Calculated properties

r²SCAN predicts that Ba₄S₃Se (Pm-3m, no. 221) has a lowest optical phonon at the zone centre (negative if imaginary) of 59.20 cm⁻¹, a mean lattice thermal conductivity at 300 K of 5.500 W/(m K) and a mean lattice thermal conductivity at 300 K with a single isotope of each element of 5.528 W/(m K).
GGA-PBEsol gives ScCdAsSe (R3m, no. 160) (keeping the CdYAsSe lattice) a lowest optical phonon at the zone centre (negative if imaginary) of 44.96 cm⁻¹, a mean electronic relative permittivity of 8.130, a long-wavelength refractive index (mean over directions) of 2.851 and a birefringence (extraordinary less ordinary index) of 0.183.
GGA-PBEsol gives MgAu6In (P-6m2) a lowest optical phonon at the zone centre (negative if imaginary) of 51.84 cm⁻¹, a resistivity from phonons at 300 K (in the basal plane) of 10.51 μΩ cm, a resistivity from phonons at 300 K (along c) of 6.778 μΩ cm, an electron-phonon coupling constant λ of 0.359 and an electrons' mean free path at 300 K of 13.06 nm.
GGA-PBEsol gives InBiSb₂Te₆ (Imm2, no. 44) a lowest optical phonon at the zone centre (negative if imaginary) of 23.99 cm⁻¹.
PET-OMat-S (machine-learned potential) gives Zn₂KRbP₂ (P-3m1, no. 164) a lowest optical phonon at the zone centre (negative if imaginary) of 52.66 cm⁻¹, a mean lattice thermal conductivity at 300 K of 3.279 W/(m K), a lattice thermal conductivity across the c axis at 300 K of 4.385 W/(m K), a lattice thermal conductivity along the c axis at 300 K of 1.067 W/(m K) and a mean lattice thermal conductivity at 300 K with a single isotope of each element of 3.374 W/(m K).
rigid-ion Morse (force field) predicts that NiZn₅O₆ (C2/m, no. 12) (+3% [100]/[010] shear strain) has a lowest optical phonon at the zone centre (negative if imaginary) of 150.3 cm⁻¹.
r²SCAN gives IrPtSn4 (P4/mmm) (+1.6% biaxial strain in the (001) plane) a lowest optical phonon at the zone centre (negative if imaginary) of 82.91 cm⁻¹.
rVV10 predicts that Pb₂ZnMgBr₈ (C2/m, no. 12) (ε = -4.5% along [010], all other strain components zero) has a lowest optical phonon at the zone centre (negative if imaginary) of 22.89 cm⁻¹.
SevenNet-l3i5 (machine-learned potential) gives Ti2RhPtGa2 (P-6m2) (+2.4% biaxial strain in the (0001) plane, other dimensions held) a lowest optical phonon at the zone centre (negative if imaginary) of 46.29 cm⁻¹.
vdW-DF3-opt2 predicts that wurtzite ZnS (P63mc) (+2.25% shear strain between [1-100] and [0001]) has a lowest optical phonon at the zone centre (negative if imaginary) of 67.25 cm⁻¹.
GGA-PBEsol predicts that PdWNbZr (Immm, no. 71) (uniaxially strained by -2% along [010]) has a lowest optical phonon at the zone centre (negative if imaginary) of 60.83 cm⁻¹.
rigid-ion Morse (force field) predicts that tetragonal SrTiO3 (I4/mcm) (remark: doubtful: the result may have an error that comes from the set-up or the analysis) has a lowest optical phonon at the zone centre (negative if imaginary) of 169.3 cm⁻¹.
r²SCAN predicts that ScCsS₂ (P6₃/mmc, no. 194) has a lowest optical phonon at the zone centre (negative if imaginary) of 48.78 cm⁻¹, a mean lattice thermal conductivity at 300 K of 4.215 W/(m K), a lattice thermal conductivity across the c axis at 300 K of 4.821 W/(m K), a lattice thermal conductivity along the c axis at 300 K of 3.002 W/(m K) and a mean lattice thermal conductivity at 300 K with a single isotope of each element of 4.224 W/(m K).
EAM (force field) predicts that PtTa (P4/nmm, no. 129) ((100) in-plane biaxial strain of +3%) has a lowest optical phonon at the zone centre (negative if imaginary) of 77.91 cm⁻¹.
r²SCAN gives tetragonal rutile SnO₂ a lowest optical phonon at the zone centre (negative if imaginary) of 119.1 cm⁻¹.
PET-OMAD-S (machine-learned potential) predicts that Rh₂MgBaN₂ (P4/mmm, no. 123) has a lowest optical phonon at the zone centre (negative if imaginary) of -88.51 cm⁻¹.
GGA-PBEsol gives Hg₂BeS₃ (Imm2, no. 44) a lowest optical phonon at the zone centre (negative if imaginary) of 26.83 cm⁻¹, a mean lattice thermal conductivity at 300 K of 2.024 W/(m K) and a mean lattice thermal conductivity at 300 K with a single isotope of each element of 2.034 W/(m K).
r²SCAN gives B5N2P2As (Imm2) a lowest optical phonon at the zone centre (negative if imaginary) of 156.6 cm⁻¹.
GGA-PBEsol gives Sn₂AsTe (R-3m, no. 166) a lowest optical phonon at the zone centre (negative if imaginary) of 59.45 cm⁻¹.
GGA-PBEsol predicts that Al₅In₂As₄P₃ (R3m, no. 160) ((0001) in-plane biaxial strain of -0.5%) has a lowest optical phonon at the zone centre (negative if imaginary) of 32.69 cm⁻¹.
MACE-MPA-0 (machine-learned potential) predicts that Cu₂Sn₃Al (Fmm2, no. 42) (uniaxially strained by -3.6% along [010]) has a lowest optical phonon at the zone centre (negative if imaginary) of 56.53 cm⁻¹.
HSE gives AgPt₃Ru₂ (P4/mmm, no. 123) (keeping the Ru₂Ni₃Ag lattice) a lowest optical phonon at the zone centre (negative if imaginary) of 97.94 cm⁻¹.
GGA-PBEsol gives GaZr₃ (Pmmn, no. 59) a lowest optical phonon at the zone centre (negative if imaginary) of 49.73 cm⁻¹, an electron-phonon coupling constant λ of 0.889 and an electrons' mean free path at 300 K of 1.575 nm.
r²SCAN gives SbAsN₆ (R3, no. 146) (uniaxially strained by +1% along [11-20]) a lowest optical phonon at the zone centre (negative if imaginary) of 129.9 cm⁻¹.